First-principles data

We ran r²SCAN+rVV10 on Ag1 Rb1 S1 in Pnma and found that its average volume per atom is 34.0 Å³ per atom. When Br5 Cu1 K1 Li3 in P2_1 is calculated with r²SCAN+rVV10, the net magnetic moment μ is 0.00 μB per atom. We ran r²SCAN+rVV10 on Rh3Zn5 in Im-3m and found that its heat of formation is -0.43 eV per atom. When Sc3Rh3Sn2 in P63/mcm (no spin) is calculated with DFT-r2SCAN, the heat of formation is -0.71 eV per atom. We ran r²SCANh on VOF in Pmn21 and found that its computed E_g is 1.41 eV. When InGaTe2I2 in P3m1 is calculated with r²SCAN+rVV10, the average volume per atom is 37.1 Å³ per atom. When Cl2 Co1 O2 Sr2 in I4/mmm is calculated with DFT-r2SCAN, the net magnetic moment μ is 0.00 μB per atom. We ran DFT-PBE on CuFeF5 in P-1 and found that its density is 3.92 g/cm3, its decomposition energy ΔE_d (compound minus competing phases) is 52 meV atom⁻¹ and its cohesion energy is 3.88 eV per atom. We ran DFT-HSE06 on disodium diselenide in P-62m and found that its net magnetic moment μ is 0.00 μB per atom. We ran DFT-HSE06 on Br2 Cl2 Co1 Li2 in Cmmm and found that its maximum local moment m_max is 2.67 Bohr magnetons, its μ_0M_s is 0.00 T and its energy gain of the FM state over the most stable alternative spin configuration is -2 meV per magnetic atom. When I4 La1 Na1 in P2/m is calculated with HSE06+D3, the computed smallest valence-to-conduction band separation at the same k-point is 3.17 eV, the computed E_g^SOC is 2.89 eV, the density is 4.70 g/cm3 and the decomposition energy ΔE_d (compound minus competing phases) is 83 meV atom⁻¹. When calcite-type cobalt(II) carbonate is calculated with r²SCAN+U+rVV10, the density is 4.27 g/cm3 and the decomposition energy ΔE_d (compound minus competing phases) is -169 meV atom⁻¹. Measurements on it find a density of 4.2 g/cm³ (rhombohedral, 298 K).